Ni8Au (space group I4/mmm), neutral Ni vacancy (next to 2 Au and 10 Ni), 27-atom cell | r²SCAN | density of states within about 0.4 eV of the Fermi energy 1.090 states/eV per atom | spin polarization around the Fermi energy -73.16 % | net spin magnetisation per cell 17.42 Bohr magnetons | largest atomic spin magnetic moment 0.867 Bohr magnetons
Gd4Sb3 (space group I-43d) | GGA-PBEsol | density of states within about 0.4 eV of the Fermi energy 3.055 states/eV per atom | spin polarization around the Fermi energy -76.14 % | largest atomic spin magnetic moment 7.239 Bohr magnetons
SrCa2YPd (space group P4/mmm), neutral Sr interstitial, 30-atom cell | WC | density of states within about 0.4 eV of the Fermi energy 1.034 states/eV per atom
MnAgIn2Se2S2 (space group No. 42) | AM05 | density of states within about 0.4 eV of the Fermi energy 0.304 states/eV per atom | spin polarization around the Fermi energy -52.44 % | largest atomic spin magnetic moment 3.872 Bohr magnetons
SrCu3O4 (space group No. 223), neutral O vacancy, 32-atom cell | vdW-DF-cx | density of states within about 0.4 eV of the Fermi energy 0.416 states/eV per atom
Ca4RhPd3 (space group No. 123), neutral Pd on the Rh site, 32-atom cell | HSE | density of states within about 0.4 eV of the Fermi energy 0.316 states/eV per atom
MoPt2Si3 (space group No. 26), In on the Si site (next to 1 Mo, 5 Pt and 2 Si), 1 in 12 | BEEF-vdW | density of states within about 0.4 eV of the Fermi energy 0.234 states/eV per atom
Ti2W (space group No. 139) | mBEEF | density of states within about 0.4 eV of the Fermi energy 1.497 states/eV per atom
IrGa2O6 (space group Pnnm) | r²SCAN | density of states within about 0.4 eV of the Fermi energy 0.445 states/eV per atom
BaPt4In (space group No. 216), neutral Pt vacancy, 24-atom cell | r²SCAN+SOC | density of states within about 0.4 eV of the Fermi energy 0.446 states/eV per atom
RhPdNiAl (space group No. 216), neutral Ni on the Pd site, 32-atom cell | HSE (remark: doubtful: the run may have ended in a false, metastable or unconverged electronic or spin state) | density of states within about 0.4 eV of the Fermi energy 0.230 states/eV per atom | spin polarization around the Fermi energy -25.86 % | net spin magnetisation per cell 10.04 Bohr magnetons | largest atomic spin magnetic moment 1.355 Bohr magnetons
L12 TiIr3 (space group No. 221), Cd on the Ir site, 1 in 24 | optB88-vdW | density of states within about 0.4 eV of the Fermi energy 0.705 states/eV per atom
Ca3ZnN (space group No. 221) | HISS | density of states within about 0.4 eV of the Fermi energy 0.387 states/eV per atom
Y8Ge5Sn (space group No. 82), Al on the Ge site (site 1 of 2), 5% Al | GGA-PBEsol | density of states within about 0.4 eV of the Fermi energy 0.414 states/eV per atom
LaHfCo10 (space group No. 47) | r²SCAN | density of states within about 0.4 eV of the Fermi energy 0.893 states/eV per atom | spin polarization around the Fermi energy -61.99 % | largest atomic spin magnetic moment 1.818 Bohr magnetons
Mg4As3 (space group I-43d) | optB88-vdW | density of states within about 0.4 eV of the Fermi energy 0.506 states/eV per atom